Computed values

Formula; Space group; System; Theory; Remark; Result
D03-ordered Fe3Al; -; (110) slab, thickness t = 8.1 Å; SevenNet-l3i5 (machine-learned potential); -; surface energy 1.49 J/m²
Mn2FeO6; Cmce; sheet, 1 layer; PBE+D3(BJ); not the ground state; cleavage energy 0.24 J/m²
α-MoGe2; -; (100) slab, thickness t = 9.5 Å; r²SCAN; -; density of states within about 0.2 eV of the Fermi level 0.520 states/eV per atom
WAlAs; I4mm; -; PET-OMat-S (machine-learned potential); -; volume 15.3 Å³ per atom
PdTaNbS6; -; sheet; LDA; doubtful: it includes the strain energy of another functional's geometry; energy of mixing from PdNb2S6 and PdTa2S6 as such sheets 0.527 meV/atom
rhombohedral Li2Si; No. 166; (11-20) slab, thickness t = 8.6 Å; LDA; -; work function 3.42 eV
In2Ga2PSb2As; P1; -; r²SCAN; doubtful: it includes the strain energy of another functional's geometry; energy of mixing from In2Ga2PAs3 and In2Ga2PSb3 in the C2 structure 4.761 meV/atom
orthorhombic MgSn2O3; No. 36; 2D sheet, 2-layer; PBE+D3(BJ); -; ionization potential 4.89 eV